Calculated properties

Task: estimate the r2SCAN result for Y2CrSbO7 [Imma].
Answer: volume 12.0 Å³/atom

Task: estimate the HSE06 result for InZn₂NaTe₄ [No. 121].
Answer: birefringence at 248 nm on HSE06's bands 0.351 and refractive index at 248 nm on HSE06's bands 2.79

Task: estimate the r2SCAN+U result for Cr₁₀Fe₅Li₃O₂₄ [No. 8] (remark: without scattering by spins).
Answer: lattice thermal conductivity along a at 300 K by the Boltzmann equation in r2SCAN+U 27.51 W/(m K), lattice thermal conductivity along b at 300 K by the Boltzmann equation in r2SCAN+U 28.40 W/(m K), lattice thermal conductivity along c at 300 K by the Boltzmann equation in r2SCAN+U 24.72 W/(m K), lattice thermal conductivity in its best direction at 300 K by the Boltzmann equation in r2SCAN+U 28.40 W/(m K) and mean lattice thermal conductivity with one isotope of each element at 300 K by the Boltzmann equation in r2SCAN+U 27.03 W/(m K)

Q: What does Meep, on r2SCAN+U with the gap of HSE06 give for copper chromite [No. 141]?
A: The wire-grid extinction ratio at 248 nm is 7.5 dB and the wire-grid transmittance at 248 nm is 76 %.